Simulation summary

Compound  Space group  System  Functional  Result
Hg4SSe2Te  I-42m  -  PBEsol  volume 29.4 Å³/atom
CLu₃Sn  Pm3̄m, no. 221  -  LAK  volume 21.9 Å³/atom
AgCa₂Cl₆Li  R3, no. 146  +1% biaxial strain in the (0001) plane  PET-MAD-S 1.6 (machine-learned potential)  volume 24.8 Å³/atom
C6H11AuCl2S3  P212121  +2% uniaxial strain along [001], other dimensions held  BEEF-vdW  electron band mass 2.97 mₑ